ordered Mg0.5Cd0.5O [R3m, No. 160], lithium incorporated on the cadmium sublattice (LiCd), in the growth regime where the defect forms most readily | r2SCAN with HSE06 band edges (remark: further charges may be stable) | formation energy E_f of the defect with charge +1 for a Fermi level at the top of the valence band 1.27 eV | formation energy E_f of the defect with charge 0 for a Fermi level at the top of the valence band 1.10 eV | formation energy E_f of the defect with charge -1 for a Fermi level at the top of the valence band 2.08 eV
PbSnTe2 [R-3m, No. 166], (0001)-oriented surface, half a layer of Pb termination above Te | r2SCAN+rVV10 | mean of the two principal surface stresses (tension positive) 0.3 N/m
Si2(CN2)N2 [Aea2, No. 41], nitrogen vacancy (VN), on the 8b lattice site at 0.03, 0.09, 0.06 | r2SCAN with HSE06 band edges (remark: further charges may be stable) | unpaired electron number in the q = +1 state 0.00 | unpaired electron number in the q = 0 state 1 | unpaired electron number in the q = -1 state 0.00
Sc2SiS [Cmcm, No. 63] | r2SCAN | volume per atom 17.9 Å^3/atom
Sr3Cu2Fe2O5S2 [I4/mmm, No. 139] | r2SCAN | volume per atom 14.4 Å^3/atom
Ge1.889Si1.111N4 [P63/m, No. 176], random solid solution | r2SCAN | volume per atom 11.6 Å^3/atom
ordered Hg0.5Zn0.5S [P-4m2, No. 115], zinc vacancy (VZn), in the growth regime where the defect forms most readily | r2SCAN with HSE06 band edges (remark: further charges may be stable) | formation energy E_f of the defect with charge +4 for a Fermi level at the top of the valence band 0.32 eV | formation energy E_f of the defect with charge +3 for a Fermi level at the top of the valence band 0.69 eV | formation energy E_f of the defect with charge +2 for a Fermi level at the top of the valence band 0.76 eV | formation energy E_f of the defect with charge +1 for a Fermi level at the top of the valence band 1.71 eV | formation energy E_f of the defect with charge 0 for a Fermi level at the top of the valence band 1.95 eV | formation energy E_f of the defect with charge -2 for a Fermi level at the top of the valence band 3.09 eV
Na5MnO4 [Pmn21, No. 31], (100)-oriented surface, Na termination above Na and O, from the bulk band edges | HSE06 | EA 0.93 eV
double perovskite Ba2InSbO6, silicon incorporated on the antimony sublattice (SiSb) | r2SCAN with HSE06 band edges (remark: further charges may be stable) | ε(0/-) − Ev 1.35 eV | Ec − ε(0/-) 1.27 eV
Rh2VSn [I4/mmm], (001) surface, ending in VSn over 2 Rh | r2SCAN | work function φ 4.28 eV
Zn4P6ON12 [I-43m, No. 217], carbon incorporated on the oxygen sublattice (CO), chemical potentials set by the host's decomposition products | r2SCAN with HSE06 band edges | formation energy E_f of the defect with charge +2 for a Fermi level at the top of the valence band 3.75 eV | formation energy E_f of the defect with charge +1 for a Fermi level at the top of the valence band 3.14 eV | formation energy E_f of the defect with charge 0 for a Fermi level at the top of the valence band 3.87 eV | formation energy E_f of the defect with charge -1 for a Fermi level at the top of the valence band 5.50 eV | formation energy E_f of the defect with charge -2 for a Fermi level at the top of the valence band 8.35 eV
BaMoO3(SeO3) [P21/c, No. 14], (010)-oriented surface, half a layer of O termination above O, Mo, half a layer of O and Se | r2SCAN | mean of the two principal surface stresses (tension positive) 0.2 N/m
Sn2P2Se6 [P21/c, No. 14], self-trapped hole polaron | r2SCAN+rVV10 (remark: no self-trapped carrier was found) | polaron binding energy 0.00 eV
Zr4C3N [Pm-3m, No. 221], (100)-oriented surface, Zr2CN termination above Zr2C2 | r2SCAN | work function φ 3.03 eV
CaSnO3 [Pnma], interstitial O | HSE06 | ε(2+/0) − Ev 1.05 eV | Ec − ε(2+/0) 3.14 eV | ε(0/2-) − Ev 3.45 eV | Ec − ε(0/2-) 0.74 eV
rutile (TiO2), self-trapped hole polaron | r2SCAN (remark: no self-trapped carrier was found) | polaron binding energy 0.00 eV
K2VO2F3 [Pnma, No. 62] | r2SCAN | nearest-neighbour V–O distance 1.63 Å | nearest-neighbour V–F distance 1.86 Å | nearest-neighbour K–F distance 2.61 Å
HgBeS2 [Pna21, No. 33], (110)-oriented surface, Hg termination above S, from the bulk band edges | r2SCAN | ionization energy 6.25 eV
BeSnAsP [I212121, No. 24], arsenic antisite on the phosphorus site (AsP), in the growth regime where the defect forms most readily | r2SCAN with HSE06 band edges | formation energy E_f of the defect with charge 0 for a Fermi level at the top of the valence band 0.01 eV
SrIrIn4 [Pmma, No. 51], (100)-oriented surface, half a layer of In termination above In and SrIrIn | r2SCAN | outward displacement of the outermost In atoms relative to the slab centre 0.08 Å
GaAlO2 [R-3m], (01-12) surface, ending in O over GaAl | r2SCAN | mean of the two principal surface stresses (tension positive) 1.3 N/m
ZnGaON [Pca21, No. 29], interstitial hydrogen atom (H_i), in the growth regime where the defect forms most readily | r2SCAN with HSE06 band edges | formation energy E_f of the defect with charge +1 for a Fermi level at the top of the valence band -0.26 eV | formation energy E_f of the defect with charge 0 for a Fermi level at the top of the valence band 2.39 eV | formation energy E_f of the defect with charge -1 for a Fermi level at the top of the valence band 5.17 eV
Cr5Si3B [P63/mcm, No. 193], (0001)-oriented surface, Cr2B termination above Cr3Si3 | r2SCAN | work function φ 3.48 eV
zircon-type ScPO4 [I41/amd, No. 141], nitrogen incorporated on the oxygen sublattice (NO) | HSE06 | ε(+/0) − Ev 1.32 eV | Ec − ε(+/0) 5.37 eV | ε(0/-) − Ev 2.57 eV | Ec − ε(0/-) 4.13 eV